DFT results

Crystal	System	Functional	Remark	TS energy vs. gas-phase reactant [eV]
H abstraction, Mo((CH$_{3}$)$_{3}$CN)2(N(CH$_{3}$)$_{2}$)2(ads) → Mo((CH$_{3}$)$_{3}$CN)2(CH$_{3}$NCH$_{2}$)(N(CH$_{3}$)$_{2}$)(ads) + H(ads), on Mo(321) with 5.4 Al atoms/nm² preadsorbed	1.67 nm² cell	RPBE//rev-vdW-DF2	-	1.46
surface reaction N$_{2}$H$_{4}$* → NH$_{2}$NH* + H* over Ru(10-15) at a chd coverage of 1.2 per nm²	1.69 nm² cell, chd: 1,3-cyclohexadiene	rev-vdW-DF2	this method missed its lab check on clean surfaces' barriers; any barrier to entering the layer is left out	-0.96
reaction Ir(EtCp)(chd)* → Ir(cyclo[CH2CHCHCHCHCH])(EtCp)* + H* on Ir(211) precovered with 7.7 O per nm²	1.82 nm² cell, chd: 1,3-cyclohexadiene	RPBE//rev-vdW-DF2	a lower path may have been missed	2.50
CH$_{3}$CH$_{2}$I(ads) → C$_{2}$H$_{5}$(ads) + I(ads) on Rh(111) at a CO precoverage of 9.9 nm⁻²	1.01 nm² cell	RPBE//rev-vdW-DF2	any barrier to entering the layer is left out	2.10
reaction SiH$_{3}$CH$_{3}$* → CH$_{3}$* + SiH$_{3}$* on Si-terminated TaSi$_{2}$(10-12) precovered with 3.9 N(CH$_{3}$)$_{2}$ per nm²	1.53 nm² cell	r2SCAN+rVV10//rev-vdW-DF2	the same calculation in rev-vdW-DF2 missed its lab check on clean surfaces' barriers; the layer rearranges into a higher form than its reference, and a lower one may exist; only an estimate, as no saddle converged	1.95
reaction NiCp(NO)* → Ni(NO)* + (Cp)* on Al/Ni-terminated NiAl(110) precovered with 22.4 Ni per nm²	0.94 nm² cell	r2SCAN+rVV10//rev-vdW-DF2	the same calculation in rev-vdW-DF2 missed its lab check on clean surfaces' barriers; the surface itself rearranges; may include the slab's own magnetism; the layer rearranges into a higher form than its reference, and a lower one may exist; only an estimate, as no saddle converged	-3.25